According to DFT-r2SCAN, Fe2Pt3 (100) (space group Fdd2) (d_slab = 4.6 Å) has a magnetization M of 1.60 μB/atom. According to SCAN+rVV10, the (100) surface of FeCuAl (space group P4/nmm) (4.4 Å film) has a magnetization M of 0.97 μB/atom.